Simulation summary

DFT (r2SCAN) run on HgMg₂Te₃ (010) surface [Cc] finished: surface energy σ = 0.3 J m-2
r2SCAN+D4 run on GeSiSe3 [P21/c] finished: static dielectric constant = 16
r2SCAN with the gap of HSE06, with independent particles run on SrCa2WN4 [Pbca] finished: n_max at 532 nm = 2.39
DFT (r2SCAN) run on As₃GaO₆ (110) surface [Cmc2₁] (remark: perhaps lowered by a distortion) finished: surface energy σ = 0.1 J m-2
DFT (r2SCAN) run on As₃Co₂Mn₃Ru [Amm2] finished: crystal density = 8.18 g cm⁻³, formation energy with respect to competing phases = 46 meV/atom, cohesive energy (E_coh) = 4.08 eV/atom, DOS at the Fermi level = 0.48 per eV per atom
DFT (r2SCAN) run on Fe₆Ge₆Sc [P6/mmm] finished: calculated band gap = 0.0 eV
hybrid DFT (HSE06) run on HfMgO₃ [R3c] finished: static dielectric constant = 16
r2SCAN+U run on Mg₄O₅V [C2/m], temperature: 300 finished: r2SCAN+U BTE 4ph share of heat-carrying phonon scattering at room temperature = 6.3 %, r2SCAN+U BTE phonon MFP at 50% thermal conductivity accumulation at room temperature = 47.1 nm
DFT (r2SCAN) run on CrFeO₆Te (101) surface [P4₂nm] finished: surface energy σ = 1.4 J m-2
Boltzmann equation in r2SCAN+U run on 2H-AgFeO₂ [P6₃/mmc] finished: proportion of κ_lat due to intermode phonon tunnelling at room temperature (Boltzmann transport, r²SCAN+U) = 0.88 %, mean phonon Γ/ω at room temperature (r2SCAN+U BTE) = 1.72 %
DFT (r2SCAN) run on CaInRh (101) surface [Pnma] finished: E_vac − E_F = 3.0 eV
r2SCAN+rVV10 run on In3AlSb4 [P-43m] finished: formation enthalpy = 0.0 eV/atom
the bands' velocities (r2SCAN, with PBEsol's spin-orbit correction) run on Hf₂HgPd₃ [P4mm] finished: ħω_p (r²SCAN) = 3.51 eV
HSE06+D3 run on Ag2SiTe2Se [Cmc21] finished: net magnetization = 0.0 Bohr magnetons per atom
MPB, on r2SCAN with the gap of HSE06 run on calcite-type BO₃Sc finished: smallest centre-to-centre separation of a waveguide pair at λ = 532 nm = 1206 nm
DFT (r2SCAN) run on GePtSm [Pnma] finished: volume = 20 Å³/atom
r2SCAN+rVV10 run on AsBe₂P₃Sn₂ [C2] finished: LTC in the direction of easiest heat flow at room temperature from the phonon Boltzmann equation at the r2SCAN level = 30.43 W/m·K
DFT (r2SCAN) run on CaAg2Ga [Pnma] finished: root-mean-square band velocity at E_F = 4.55 10⁵ m/s, ħω_p,a = 2.09 eV, unscreened plasma frequency along b = 3.54 eV, plasma frequency along the c axis = 2.79 eV
hybrid DFT (HSE06) run on BaTiSi3O9 [P-6c2] finished: calculated direct gap E_g^dir = 5.06 eV, calculated E_g (with SOC) = 5.04 eV
AMSET without the carriers' screening of phonons (r2SCAN's bands fitted to HSE06's, with spin-orbit coupling) run on O₄Sc₂Zn spinel finished: POP share of the total hole scattering rate at 600 K (pure crystal) = 98 %, AMSET peak σS² along the most favorable axis divided by σS² along the least favorable axis at equal p-type doping and 600 K = 1.0, doping-optimised p-type AMSET power factor along the most favourable axis at 600 K = 7.0 μW/(cm K²), AMSET electrical conductivity at 600 K for a hole concentration of 10¹⁹ cm⁻³ = 4 S/cm, hole mobility at p = 10¹⁹ cm⁻³ and 600 K (AMSET) = 2 cm² V⁻¹ s⁻¹
hybrid DFT (HSE06) run on BaBiSe₃ [P2₁2₁2₁] finished: calculated direct gap E_g^dir = 1.65 eV
DFT (r2SCAN) run on betaII-FeLi₂O₄Si (remark: without scattering by spins) finished: κ_ph,a (300 K, r2SCAN BTE) = 13.29 W/m·K, κ_ph(300 K) parallel to b from the Peierls–Boltzmann equation at the r²SCAN level = 7.39 W/m·K, lattice thermal conductivity along [001] at room temperature obtained by solving the BTE with r2SCAN force constants = 8.61 W/m·K, mean κ_lat at room temperature with no phonon–isotope scattering (r2SCAN phonon BTE) = 9.84 W/m·K, LTC in the direction of easiest heat flow at room temperature from the phonon Boltzmann equation at the r2SCAN level = 13.29 W/m·K
r2SCAN+rVV10 run on AlInS₄Zn [I4̄] finished: modulus of rigidity (G) = 25 GPa, modulus of elasticity in tension = 64 GPa
phonons alone in r2SCAN, at 300 K run on MoPt2-type Pt₂W finished: electronic mean free path ℓ at room temperature calculated with r²SCAN = 6.5 nm
a fit to the RPA's screening (on r2SCAN's bands) run on CsRbSe5 [P212121] finished: inverse screening radius = 1.15 Å⁻¹
DFT (r2SCAN) run on LiO₅Sc₄ [I4/m] finished: crystal density = 4.22 g cm⁻³, formation energy with respect to competing phases = 47 meV/atom, cohesive energy (E_coh) = 6.37 eV/atom, DOS at the Fermi level = 0.29 per eV per atom
DFT (r2SCAN) run on NSc₂ (211) surface [Fd3̄m] finished: surface energy σ = 1.8 J m-2
r2SCAN+rVV10 run on Mn2V3O8 [P63mc], temperature: 300 (remark: without scattering by spins) finished: LTC in the direction of easiest heat flow at room temperature from the phonon Boltzmann equation at the r2SCAN level = 5.94 W/m·K, mean κ_lat at room temperature with no phonon–isotope scattering (r2SCAN phonon BTE) = 5.63 W/m·K, κ_ph,a (300 K, r2SCAN BTE) = 5.94 W/m·K, κ_ph(300 K) parallel to b from the Peierls–Boltzmann equation at the r²SCAN level = 5.94 W/m·K, lattice thermal conductivity along [001] at room temperature obtained by solving the BTE with r2SCAN force constants = 4.93 W/m·K
DFT (r2SCAN) run on As₂CaMg₂ [P3̄m1] finished: κ_ph,a (300 K, r2SCAN BTE) = 7.32 W/m·K, κ_ph(300 K) parallel to b from the Peierls–Boltzmann equation at the r²SCAN level = 7.32 W/m·K, lattice thermal conductivity along [001] at room temperature obtained by solving the BTE with r2SCAN force constants = 5.97 W/m·K, r2SCAN BTE mean free path Λ_50 at 50% thermal conductivity accumulation at room temperature = 26.3 nm, mean κ_lat at room temperature with no phonon–isotope scattering (r2SCAN phonon BTE) = 6.97 W/m·K, four-phonon scattering rate of heat-carrying phonons normalized to their total rate at room temperature (Boltzmann equation, r2SCAN functional) = 7.1 %
HSE06, on the structure from r2SCAN run on Ba₂F₇Y [C2/c] finished: high-frequency dielectric constant (HSE06) = 2.45
DFT (r2SCAN) run on B₂Pt₅ [C2/m] finished: crystal density = 17.98 g cm⁻³, formation energy with respect to competing phases = 151 meV/atom, cohesive energy (E_coh) = 5.91 eV/atom, DOS at the Fermi level = 0.33 per eV per atom
HSE06, of the electrons alone, at long wavelengths run on Mo₃O₁₂Sb₂ [P2₁/c] finished: optical anisotropy Δn = 0.196, refractive index (RI) = 1.984